Relaxed structures from a DFT study of Re on Ta's site at the 1/2⟨111⟩ 71° mixed dislocation in Ta (Im-3m)

They can include metastable forms and reference structures, such as a clean host or a free molecule. Learned potentials proposed many of the starting structures, and made any amorphous part.

The defect in the dipole's cell (ReTa413), relaxed in PBEsol with the first 231 atoms held:
414
Lattice="30.8487 0 -0.4737 1.2608 27.9065 0.4453 0 0 8.5265" pbc="T T T"
Ta 14.874 15.332 0.028
Ta 7.152 10.682 0.148
Ta 10.999 13.112 0.087
Ta 7.092 15.407 0.147
Ta 19.155 22.257 0.098
Ta 10.897 8.396 0.165
Ta 3.28 12.8 0.208
Ta 23.549 24.294 0.231
Ta 4.018 3.467 0.433
Ta 8.194 5.916 0.442
Ta 27.9 21.998 0.473
Ta 8.321 1.388 0.553
Ta 12.544 3.618 0.685
Ta 25.194 19.517 0.75
Ta 13.573 13.009 0.996
Ta 13.613 17.757 0.997
Ta 17.624 19.985 0.979
Ta 9.647 20.142 1.04
Ta 5.534 22.376 1.026
Ta 13.698 22.417 1.038
Ta 1.227 24.447 0.955
Ta 9.606 24.735 1.019
Ta 5.402 26.893 0.951
Ta 6.077 8.172 1.098
Ta 9.707 10.812 1.052
Ta 5.829 12.969 1.112
Ta 9.69 15.467 1.05
Ta 5.74 17.719 1.105
Ta 21.946 22.139 1.067
Ta 17.883 24.565 1.094
Ta 13.751 26.983 1.077
Ta 1.963 15.114 1.179
Ta 1.703 19.909 1.154
Ta 26.382 24.253 1.28
Ta 2.677 1.157 1.415
Ta 6.875 3.611 1.431
Ta 30.835 22.162 1.491
Ta 11.108 1.388 1.567
Ta 11.217 5.923 1.664
Ta 31.465 17.425 1.678
Ta 27.564 19.526 1.82
Ta 8.526 8.387 1.937
Ta 16.213 17.662 1.913
Ta 20.225 19.872 1.871
Ta 4.061 24.584 1.924
Ta 8.203 26.988 1.936
Ta 12.26 10.707 1.957
Ta 8.401 13.1 2.016
Ta 12.291 15.434 1.957
Ta 8.356 17.796 2.011
Ta 4.319 20.026 2.043
Ta 12.322 20.127 1.968
Ta 16.417 22.349 1.992
Ta 8.263 22.433 1.974
Ta 12.353 24.729 1.994
Ta 4.626 10.489 2.079
Ta 4.515 15.278 2.082
Ta 24.877 21.99 2.094
Ta 20.705 24.43 2.068
Ta 16.543 26.885 2.065
Ta 5.258 5.752 2.266
Ta 29.218 24.302 2.327
Ta 5.515 1.293 2.397
Ta 9.711 3.66 2.478
Ta 13.907 1.295 2.568
Ta 22.75 19.713 2.738
Ta 30.013 19.743 2.659
Ta 2.568 26.757 2.815
Ta 10.998 13.112 2.929
Ta 14.874 15.332 2.871
Ta 10.988 17.809 2.925
Ta 14.983 20.069 2.899
Ta 2.786 22.284 2.927
Ta 19.155 22.257 2.94
Ta 10.982 22.448 2.926
Ta 6.848 24.683 2.892
Ta 10.978 27.022 2.926
Ta 10.897 8.396 3.007
Ta 7.152 10.682 2.99
Ta 7.092 15.407 2.989
Ta 3.157 17.596 3.046
Ta 6.974 20.103 2.959
Ta 15.106 24.668 2.965
Ta 3.28 12.8 3.051
Ta 23.549 24.294 3.073
Ta 4.018 3.467 3.275
Ta 8.194 5.916 3.284
Ta 27.9 21.998 3.315
Ta 8.321 1.388 3.396
Ta 12.544 3.618 3.527
Ta 25.193 19.517 3.592
Ta 13.573 13.009 3.838
Ta 13.613 17.757 3.839
Ta 17.624 19.985 3.821
Ta 1.227 24.447 3.798
Ta 5.402 26.893 3.793
Ta 6.078 8.172 3.94
Ta 9.707 10.812 3.894
Ta 9.69 15.466 3.893
Ta 5.74 17.719 3.947
Ta 9.647 20.142 3.882
Ta 21.946 22.139 3.909
Ta 5.534 22.376 3.869
Ta 13.698 22.417 3.88
Ta 17.883 24.565 3.937
Ta 9.606 24.735 3.861
Ta 13.751 26.983 3.919
Ta 5.829 12.969 3.954
Ta 1.963 15.114 4.021
Ta 1.703 19.909 3.996
Ta 26.382 24.253 4.122
Ta 2.677 1.157 4.257
Ta 6.875 3.611 4.273
Ta 30.835 22.162 4.333
Ta 11.108 1.388 4.409
Ta 11.216 5.923 4.506
Ta 31.465 17.425 4.52
Ta 27.564 19.526 4.662
Ta 20.225 19.872 4.714
Ta 8.527 8.387 4.779
Ta 12.26 10.707 4.799
Ta 12.291 15.434 4.799
Ta 16.213 17.662 4.755
Ta 12.322 20.127 4.81
Ta 16.417 22.349 4.834
Ta 8.263 22.433 4.816
Ta 4.061 24.584 4.767
Ta 12.353 24.729 4.836
Ta 8.203 26.988 4.778
Ta 4.626 10.489 4.921
Ta 8.401 13.1 4.858
Ta 4.515 15.278 4.924
Ta 8.356 17.796 4.853
Ta 4.319 20.026 4.885
Ta 24.877 21.99 4.937
Ta 20.705 24.43 4.911
Ta 16.543 26.885 4.907
Ta 5.258 5.752 5.108
Ta 5.515 1.293 5.239
Ta 29.218 24.302 5.169
Ta 9.711 3.66 5.32
Ta 13.907 1.295 5.41
Ta 30.013 19.743 5.501
Ta 22.75 19.713 5.581
Ta 14.874 15.332 5.713
Ta 14.984 20.069 5.741
Ta 6.848 24.683 5.734
Ta 2.568 26.757 5.657
Ta 10.897 8.396 5.849
Ta 7.152 10.682 5.833
Ta 10.999 13.113 5.771
Ta 7.092 15.407 5.831
Ta 10.988 17.809 5.767
Ta 6.974 20.103 5.801
Ta 2.786 22.284 5.769
Ta 19.155 22.257 5.782
Ta 10.982 22.448 5.768
Ta 15.106 24.668 5.807
Ta 10.978 27.022 5.768
Ta 3.28 12.8 5.893
Ta 3.157 17.596 5.889
Ta 23.549 24.295 5.915
Ta 4.018 3.467 6.117
Ta 8.194 5.916 6.127
Ta 8.321 1.388 6.238
Ta 27.899 21.998 6.158
Ta 12.544 3.618 6.369
Ta 25.194 19.517 6.434
Ta 1.227 24.447 6.64
Ta 5.402 26.893 6.635
Ta 9.707 10.812 6.736
Ta 13.573 13.009 6.68
Ta 9.69 15.467 6.735
Ta 13.613 17.757 6.681
Ta 17.624 19.985 6.663
Ta 9.647 20.142 6.724
Ta 5.534 22.376 6.711
Ta 13.698 22.417 6.722
Ta 9.606 24.735 6.703
Ta 6.077 8.172 6.782
Ta 5.829 12.969 6.796
Ta 5.74 17.719 6.789
Ta 1.703 19.909 6.838
Ta 21.946 22.139 6.751
Ta 17.883 24.565 6.779
Ta 13.751 26.983 6.761
Ta 1.963 15.114 6.864
Ta 26.382 24.253 6.964
Ta 2.677 1.157 7.099
Ta 6.875 3.611 7.115
Ta 30.835 22.162 7.175
Ta 11.108 1.388 7.251
Ta 11.217 5.923 7.347
Ta 31.465 17.425 7.362
Ta 27.564 19.526 7.504
Ta 8.527 8.387 7.621
Ta 12.26 10.707 7.641
Ta 12.291 15.434 7.642
Ta 16.213 17.662 7.598
Ta 20.225 19.872 7.555
Ta 4.061 24.584 7.609
Ta 8.203 26.988 7.62
Ta 8.401 13.1 7.7
Ta 8.356 17.796 7.695
Ta 4.319 20.026 7.727
Ta 12.322 20.127 7.653
Ta 16.417 22.349 7.676
Ta 8.263 22.433 7.659
Ta 12.353 24.729 7.678
Ta 16.543 26.885 7.75
Ta 4.626 10.49 7.763
Ta 4.515 15.278 7.767
Ta 24.877 21.99 7.778
Ta 20.705 24.43 7.752
Ta 5.258 5.752 7.95
Ta 29.218 24.303 8.01
Ta 5.515 1.293 8.081
Ta 9.712 3.66 8.162
Ta 13.907 1.295 8.252
Ta 30.014 19.743 8.343
Ta 22.751 19.713 8.422
Ta 2.568 26.757 8.5
Ta 10.988 17.809 8.61
Ta 6.974 20.103 8.643
Ta 14.983 20.069 8.584
Ta 2.786 22.284 8.612
Ta 10.982 22.448 8.611
Ta 6.848 24.683 8.577
Ta 15.106 24.668 8.65
Ta 10.978 27.022 8.611
Ta 3.157 17.596 8.731
Ta 22.343 0.931 -0.166
Ta 18.213 3.349 -0.182
Ta 30.351 10.194 -0.194
Ta 30.262 14.943 -0.198
Ta 26.484 3.18 -0.099
Ta 22.403 5.505 -0.13
Ta 30.556 5.539 -0.116
Ta 26.435 7.773 -0.132
Ta 18.47 7.926 -0.058
Ta 22.485 10.145 -0.092
Ta 26.402 12.444 -0.131
Ta 22.519 14.899 -0.085
Ta 30.69 1.021 -0.036
Ta 14.782 10.532 0.032
Ta 18.661 12.71 -0.029
Ta 3.538 8.005 0.232
Ta 19.364 26.752 0.203
Ta 27.772 26.526 0.362
Ta 16.732 1.161 0.709
Ta 25.114 0.893 0.834
Ta 20.989 3.246 0.785
Ta 25.105 5.475 0.837
Ta 16.941 5.657 0.82
Ta 29.116 7.81 0.791
Ta 25.099 10.094 0.837
Ta 28.999 12.504 0.769
Ta 25.092 14.797 0.83
Ta 28.939 17.229 0.767
Ta 29.242 3.232 0.866
Ta 21.12 7.845 0.862
Ta 17.314 10.372 0.938
Ta 21.219 12.575 0.879
Ta 17.432 15.198 0.94
Ta 21.311 17.378 0.881
Ta 13.342 8.199 1.02
Ta 2.086 10.318 1.183
Ta 22.186 26.617 1.189
Ta 2.458 5.63 1.302
Ta 30.577 26.622 1.361
Ta 19.551 1.028 1.688
Ta 15.392 3.483 1.69
Ta 27.73 10.115 1.744
Ta 27.688 14.808 1.742
Ta 27.887 0.93 1.823
Ta 23.743 3.191 1.762
Ta 27.821 5.482 1.782
Ta 19.682 5.569 1.764
Ta 23.772 7.786 1.834
Ta 19.884 10.241 1.844
Ta 23.804 12.47 1.798
Ta 19.973 15.049 1.847
Ta 23.832 17.202 1.8
Ta 15.872 8.04 1.887
Ta 16.12 12.86 1.907
Ta 0.726 12.634 2.148
Ta 0.925 7.888 2.184
Ta 24.985 26.526 2.19
Ta 1.181 3.331 2.307
Ta 30.262 14.943 2.645
Ta 22.343 0.936 2.679
Ta 26.478 3.191 2.746
Ta 18.218 3.351 2.662
Ta 22.391 5.487 2.703
Ta 30.551 5.541 2.728
Ta 14.15 5.774 2.691
Ta 26.459 7.772 2.7
Ta 22.475 10.167 2.742
Ta 30.348 10.191 2.65
Ta 26.397 12.434 2.714
Ta 26.385 17.098 2.705
Ta 30.688 1.023 2.806
Ta 18.482 7.927 2.786
Ta 18.664 12.707 2.814
Ta 22.519 14.895 2.758
Ta 18.781 17.538 2.82
Ta 14.783 10.531 2.875
Ta 19.364 26.752 3.046
Ta 3.539 8.005 3.075
Ta 27.772 26.527 3.205
Ta 16.733 1.164 3.552
Ta 20.994 3.252 3.635
Ta 29.111 7.812 3.64
Ta 28.996 12.503 3.609
Ta 28.939 17.23 3.609
Ta 25.114 0.898 3.673
Ta 29.238 3.235 3.707
Ta 25.08 5.519 3.693
Ta 16.946 5.659 3.661
Ta 21.172 7.848 3.718
Ta 25.076 10.053 3.691
Ta 21.221 12.574 3.725
Ta 25.093 14.793 3.67
Ta 21.311 17.376 3.724
Ta 17.317 10.369 3.778
Ta 17.434 15.197 3.782
Ta 13.341 8.198 3.861
Ta 2.084 10.318 4.025
Ta 22.188 26.62 4.031
Ta 2.455 5.63 4.144
Ta 30.578 26.622 4.203
Ta 19.554 1.032 4.532
Ta 15.393 3.483 4.531
Ta 23.741 3.198 4.604
Ta 27.816 5.489 4.624
Ta 19.692 5.572 4.607
Re 23.773 7.79 4.627
Ta 27.726 10.112 4.586
Ta 23.801 12.464 4.641
Ta 27.688 14.809 4.585
Ta 23.832 17.201 4.641
Ta 27.887 0.93 4.665
Ta 15.872 8.041 4.729
Ta 19.891 10.245 4.686
Ta 16.121 12.859 4.748
Ta 19.976 15.046 4.689
Ta 0.92 7.889 5.028
Ta 0.726 12.634 4.99
Ta 24.985 26.528 5.032
Ta 1.18 3.331 5.147
Ta 22.343 0.936 5.521
Ta 18.218 3.352 5.503
Ta 22.431 5.551 5.54
Ta 14.151 5.773 5.533
Ta 26.386 7.777 5.539
Ta 30.348 10.191 5.493
Ta 26.399 12.44 5.547
Ta 30.262 14.942 5.487
Ta 26.384 17.098 5.547
Ta 30.689 1.023 5.648
Ta 26.482 3.185 5.579
Ta 30.552 5.541 5.57
Ta 18.477 7.929 5.618
Ta 22.507 10.105 5.581
Ta 22.52 14.896 5.601
Ta 14.784 10.532 5.717
Ta 18.664 12.709 5.658
Ta 18.781 17.537 5.662
Ta 3.539 8.005 5.917
Ta 19.363 26.751 5.888
Ta 27.771 26.528 6.046
Ta 16.735 1.163 6.394
Ta 25.114 0.898 6.516
Ta 29.238 3.235 6.549
Ta 20.997 3.257 6.467
Ta 25.119 5.455 6.53
Ta 16.946 5.658 6.502
Ta 29.104 7.81 6.473
Ta 25.11 10.116 6.529
Ta 28.995 12.502 6.452
Ta 25.093 14.792 6.512
Ta 28.939 17.229 6.451
Ta 21.098 7.845 6.556
Ta 17.317 10.369 6.62
Ta 21.224 12.566 6.561
Ta 17.433 15.198 6.624
Ta 21.311 17.376 6.566
Ta 13.342 8.199 6.703
Ta 2.084 10.318 6.867
Ta 22.186 26.619 6.872
Ta 2.456 5.631 6.986
Ta 30.577 26.623 7.045
Ta 19.554 1.032 7.374
Ta 23.736 3.192 7.446
Ta 15.392 3.483 7.372
Ta 19.686 5.564 7.449
Ta 23.772 7.786 7.423
Ta 27.731 10.11 7.428
Ta 27.69 14.813 7.427
Ta 27.89 0.926 7.508
Ta 27.824 5.486 7.467
Ta 19.885 10.247 7.528
Ta 23.8 12.471 7.484
Ta 19.975 15.045 7.532
Ta 23.832 17.201 7.483
Ta 15.868 8.04 7.572
Ta 16.121 12.859 7.591
Ta 0.726 12.634 7.831
Ta 0.92 7.888 7.87
Ta 24.985 26.526 7.873
Ta 1.181 3.331 7.989
Ta 14.148 5.773 8.375
Ta 26.385 17.099 8.39
Ta 18.781 17.537 8.504

The defect in the perfect supercell (ReTa215), relaxed in PBEsol with the first 36 atoms held:
216
Lattice="21.4369 0 -0.9474 12.0583 20.8855 0 0 0 8.5265" pbc="T T T"
Ta 8.039 9.283 0
Ta 12.058 11.603 0
Ta 24.117 13.924 0
Ta 20.097 16.244 0
Ta 10.719 9.283 0.947
Ta 6.699 11.603 0.947
Ta 18.757 13.924 0.947
Ta 22.777 16.244 0.947
Ta 9.379 6.962 1.895
Ta 9.379 11.603 1.895
Ta 21.437 13.924 1.895
Ta 21.437 18.565 1.895
Ta 8.039 9.283 2.842
Ta 12.058 11.603 2.842
Ta 24.117 13.924 2.842
Ta 20.097 16.244 2.842
Ta 10.719 9.283 3.79
Ta 6.699 11.603 3.79
Ta 18.757 13.924 3.79
Ta 22.777 16.244 3.79
Ta 9.379 6.962 4.737
Ta 9.379 11.603 4.737
Ta 21.437 13.924 4.737
Ta 21.437 18.565 4.737
Ta 8.039 9.283 5.684
Ta 12.058 11.603 5.684
Ta 24.117 13.924 5.684
Ta 20.097 16.244 5.684
Ta 10.719 9.283 6.632
Ta 6.699 11.603 6.632
Ta 18.757 13.924 6.632
Ta 22.777 16.244 6.632
Ta 9.379 6.962 7.579
Ta 9.379 11.603 7.579
Ta 21.437 13.924 7.579
Ta 21.437 18.565 7.579
Ta 21.408 0.051 -0.93
Ta 8.037 0 0
Ta 16.09 0.007 0
Ta 4.011 2.321 -0.001
Ta 12.063 2.321 0.001
Re 20.097 2.32 -0.001
Ta 8.037 4.642 0
Ta 16.091 4.634 0
Ta 24.103 4.634 -0.001
Ta 20.098 6.947 -0.001
Ta 4.016 6.959 0.001
Ta 12.061 6.961 0
Ta 16.08 9.279 -0.002
Ta 24.114 9.278 0.001
Ta 20.098 11.6 0
Ta 8.04 13.926 -0.001
Ta 16.077 13.924 0
Ta 28.139 16.249 -0.002
Ta 12.057 16.25 0
Ta 16.073 18.569 0
Ta 24.119 18.566 0
Ta 32.156 18.581 0
Ta 2.667 0.007 0.947
Ta 10.72 0 0.947
Ta 18.787 0.052 0.928
Ta 6.695 2.321 0.945
Ta 14.746 2.321 0.947
Ta 22.719 2.32 0.93
Ta 10.721 4.641 0.947
Ta 18.787 4.59 0.928
Ta 6.697 6.961 0.947
Ta 14.743 6.958 0.947
Ta 22.773 6.955 0.947
Ta 18.758 9.277 0.946
Ta 14.738 11.603 0.947
Ta 22.776 11.601 0.948
Ta 10.718 13.927 0.947
Ta 26.797 13.924 0.947
Ta 14.736 16.248 0.949
Ta 30.816 16.251 0.946
Ta 18.755 18.566 0.947
Ta 26.8 18.568 0.946
Ta 5.354 0.003 1.894
Ta 13.404 0.004 1.895
Ta 9.379 2.32 1.895
Ta 17.405 2.319 1.911
Ta 5.353 4.638 1.894
Ta 13.404 4.638 1.896
Ta 21.442 4.651 1.907
Ta 17.425 6.95 1.886
Ta 25.451 6.958 1.896
Ta 5.357 9.281 1.895
Ta 13.4 9.281 1.893
Ta 21.437 9.276 1.895
Ta 17.418 11.602 1.894
Ta 25.456 11.602 1.896
Ta 13.397 13.926 1.895
Ta 17.416 16.247 1.895
Ta 25.458 16.245 1.894
Ta 13.394 18.571 1.895
Ta 29.483 18.578 1.885
Ta 8.037 0.001 2.841
Ta 16.085 0.002 2.842
Ta 4.005 2.321 2.833
Ta 12.058 2.321 2.845
Ta 20.097 2.32 2.795
Ta 8.038 4.64 2.841
Ta 16.085 4.639 2.842
Ta 12.06 6.961 2.841
Ta 20.096 6.955 2.842
Ta 16.081 9.278 2.841
Ta 24.116 9.283 2.845
Ta 20.097 11.602 2.841
Ta 8.039 13.926 2.841
Ta 16.077 13.924 2.842
Ta 28.139 16.249 2.841
Ta 12.058 16.252 2.843
Ta 16.073 18.569 2.843
Ta 24.119 18.566 2.841
Ta 32.153 18.572 2.843
Ta 12.064 20.874 2.857
Ta 2.674 0.006 3.789
Ta 10.718 0 3.789
Ta 18.762 0.01 3.783
Ta 6.693 2.321 3.788
Ta 14.739 2.32 3.795
Ta 22.766 2.32 3.782
Ta 2.674 4.635 3.789
Ta 10.718 4.641 3.79
Ta 18.763 4.633 3.782
Ta 6.697 6.961 3.789
Ta 14.739 6.961 3.787
Ta 22.775 6.96 3.795
Ta 18.758 9.281 3.786
Ta 14.739 11.602 3.788
Ta 22.776 11.602 3.79
Ta 10.718 13.926 3.789
Ta 26.797 13.926 3.788
Ta 14.738 16.244 3.792
Ta 18.756 18.566 3.788
Ta 26.798 18.566 3.786
Ta 5.358 0 4.735
Ta 13.399 0 4.739
Ta 21.432 0.009 4.743
Ta 9.379 2.321 4.737
Ta 17.429 2.321 4.743
Ta 5.358 4.641 4.735
Ta 13.4 4.641 4.739
Ta 21.432 4.632 4.743
Ta 17.419 6.961 4.731
Ta 5.359 9.282 4.738
Ta 13.398 9.282 4.736
Ta 21.438 9.28 4.739
Ta 17.418 11.603 4.736
Ta 25.456 11.601 4.738
Ta 13.397 13.924 4.737
Ta 9.378 16.246 4.734
Ta 17.417 16.245 4.737
Ta 25.457 16.245 4.736
Ta 13.397 18.566 4.742
Ta 29.477 18.566 4.73
Ta 8.039 0 5.684
Ta 16.083 0.006 5.684
Ta 4.018 2.321 5.678
Ta 12.064 2.32 5.686
Ta 20.097 2.321 5.73
Ta 8.039 4.641 5.684
Ta 16.083 4.635 5.684
Ta 24.109 4.639 5.684
Ta 4.018 6.961 5.687
Ta 12.06 6.961 5.685
Ta 20.1 6.955 5.683
Ta 16.078 9.283 5.681
Ta 24.114 9.278 5.686
Ta 20.098 11.601 5.685
Ta 8.04 13.925 5.684
Ta 16.077 13.925 5.685
Ta 12.057 16.246 5.687
Ta 28.136 16.244 5.681
Ta 16.077 18.566 5.687
Ta 24.118 18.566 5.685
Ta 32.157 18.573 5.684
Ta 2.673 0.002 6.631
Ta 10.72 0.001 6.632
Ta 6.7 2.321 6.628
Ta 14.753 2.321 6.639
Ta 10.72 4.641 6.632
Ta 18.752 4.653 6.616
Ta 22.77 6.95 6.64
Ta 6.697 6.961 6.633
Ta 14.743 6.958 6.63
Ta 18.758 9.276 6.63
Ta 14.739 11.602 6.632
Ta 22.777 11.602 6.633
Ta 10.718 13.926 6.633
Ta 26.797 13.925 6.631
Ta 14.735 16.248 6.633
Ta 30.816 16.251 6.631
Ta 18.755 18.566 6.633
Ta 26.802 18.569 6.63
Ta 30.81 20.876 6.618
Ta 5.354 0.003 7.578
Ta 13.404 0.003 7.579
Ta 1.353 2.322 7.562
Ta 9.379 2.321 7.578
Ta 17.476 2.321 7.595
Ta 5.354 4.638 7.578
Ta 13.404 4.638 7.58
Ta 21.407 4.588 7.598
Ta 17.422 6.956 7.579
Ta 5.358 9.282 7.58
Ta 13.4 9.28 7.579
Ta 21.437 9.276 7.58
Ta 17.419 11.601 7.578
Ta 25.456 11.603 7.58
Ta 13.397 13.925 7.579
Ta 17.416 16.246 7.58
Ta 25.459 16.247 7.578
Ta 13.39 18.578 7.588
Ta 29.48 18.572 7.578
